compound; system; functional; remark; overall reaction energy per atom removed [eV]
fluorinated alpha-Al₂O₃(0001), 10.2 F/nm²; reaction Al* + 3 F* + 3 iPrOH(g) → Al vacancy + Al(OiPr)3(g) + 3 HF(g) at a top Al atom (originally bonded to 3 F and 3 O), surface: rebuilt, cell area: 1.37 nm²; HSE06-D3(BJ)//r²SCAN+rVV10; "r2SCAN+rVV10 missed its lab check on which materials etch; the surface has many rebuilt forms, and lower ones may exist"; 5.95